Calculated properties

Within PBEsol, an In dopant on an Al site (In_Al) in gamma-titanium aluminide (space group P4/mmm) (1 in every 16 substituted) is found to have a substitutional energy of 0.4 eV. Within optB86b-vdW, a Hf dopant on a vanadium site (Hf_V) in orthorhombic TaV2Ge6 (space group C222) (1 in every 8 substituted) (remark: doubtful: it includes the strain energy of another functional's geometry) is found to have a substitutional energy of -0.8 eV.